First-principles data

BiMgIn2O6 [R3] by DFT-r2SCAN => modulus of the O atomic spin moment with SO coupling 0.12 Bohr magnetons